First-principles data

Q: What does r2SCAN+rVV10 give for amorphous indium zinc zirconium oxide (In0.48Zn0.26Zr0.26O1.5) (remark: a learned potential made the glass)?
A: The electronic contribution to the dielectric constant is 4.40 and the static dielectric constant (electronic + ionic) is 17.9.

Q: What does r2SCAN+rVV10 give for amorphous titanium tantalum lutetium oxide (Ti0.72Ta0.21Lu0.07O2.07) (remark: a learned potential made the glass)?
A: The electronic contribution to the dielectric constant is 5.28 and the static dielectric constant (electronic + ionic) is 27.5.

Q: What does r2SCAN+rVV10 give for amorphous AlZrON (24.3 at.% Al, 17.6 at.% Zr, 30.8 at.% O and 27.3 at.% N) (remark: a learned potential made the glass)?
A: The electronic contribution to the dielectric constant is 4.83 and the static dielectric constant (electronic + ionic) is 17.6.

Task: estimate the r2SCAN+rVV10 result for amorphous Ta68Hf18Y14 oxide (remark: a learned potential made the glass).
Answer: electronic contribution to the dielectric constant 4.24 and static dielectric constant (electronic + ionic) 18.7

Task: estimate the r2SCAN+rVV10 result for amorphous Ge-doped SiO2 (11 cation % Ge) (remark: a learned potential made the glass).
Answer: electronic contribution to the dielectric constant 2.20 and static dielectric constant (electronic + ionic) 4.04

Task: estimate the r2SCAN+rVV10 result for amorphous SbS (remark: a learned potential made the glass).
Answer: electronic contribution to the dielectric constant 10.5 and static dielectric constant (electronic + ionic) 25.2

Q: What does r2SCAN+rVV10 give for amorphous Ti-doped HfO2 (24 cation % Ti) (remark: a learned potential made the glass)?
A: The electronic contribution to the dielectric constant is 4.62 and the static dielectric constant (electronic + ionic) is 20.9.

Task: estimate the r2SCAN+rVV10 result for amorphous zirconium yttrium titanium oxide (Zr0.59Y0.35Ti0.06O1.825) (remark: a learned potential made the glass).
Answer: electronic contribution to the dielectric constant 4.43 and static dielectric constant (electronic + ionic) 23.5

Task: estimate the r2SCAN+rVV10 result for amorphous hafnium aluminum zirconium titanium oxide (Hf0.6Al0.19Zr0.16Ti0.05O1.905) (remark: a learned potential made the glass).
Answer: electronic contribution to the dielectric constant 4.19 and static dielectric constant (electronic + ionic) 18.7

Q: What does r2SCAN+rVV10 give for amorphous Ti53Ta30Nb11Si6 oxide (remark: a learned potential made the glass)?
A: The electronic contribution to the dielectric constant is 4.91 and the static dielectric constant (electronic + ionic) is 23.2.

Task: estimate the r2SCAN+rVV10 result for amorphous SiON (36.5 at.% Si, 44.4 at.% O and 19 at.% N) (remark: a learned potential made the glass; the cells have voids).
Answer: electronic contribution to the dielectric constant 2.63 and static dielectric constant (electronic + ionic) 4.98

Q: What does r2SCAN+rVV10 give for amorphous Zr50Bi25Ti25 oxide (remark: a learned potential made the glass)?
A: The electronic contribution to the dielectric constant is 5.17 and the static dielectric constant (electronic + ionic) is 28.8.